When an O atom (bonded to 2 In, 1 Ga and 1 Zn at 1.97 to 2.54 Å) in am-InGaZnO4 (defect-free, melt-quenched sample 5) is calculated with LAK on r2SCAN geometries (remark: such values missed their lab check; a learned potential made the glass), the nuclear quadrupole coupling constant C_Q of ¹⁷O is 1.58 MHz.